Simulation summary

Compound & Case & Functional & Remark & Nuclear quadrupole coupling constant C_Q of ¹⁷O [MHz] \\
\hline
amorphous-phase InGaZnO4 & O atom (bonded to 2 In and 1 Ga at 1.93 to 2.20 Å), non-defective cell, melt-quench realization 4 & HSE06 on r²SCAN geometries & such values missed their lab check; a learned potential made the glass & 4.65 \\